| Crystal | Space group | System | Method | Result |
|---|---|---|---|---|
| Hf$_2$Au | I4/mmm | +3% biaxial strain in the (001) plane | WC | DOS near E$_F$ (about ±0.2 eV) 0.477 states/eV per atom; mean Fermi velocity ⟨v$_F$⟩ 3.975 10⁵ m/s; strain energy E$_s$ 16.35 meV per atom; mean in-plane stress σ$_∥$ (positive = tensile) 4.083 GPa |
| LiAgTaNbO$_6$ | C2 | - | DFT (PBE) | formation energy from the elements -2.27 eV/atom |
| Si$_2$CO$_6$ | C2 | -1.2% uniaxial strain along [010] | PBE+D3 | hole effective mass (harmonic mean over directions) 2.905 mₑ |
| Y$_2$PbTiO$_6$ | R32 | - | PW91 | V/N 15.2 Å^3/atom |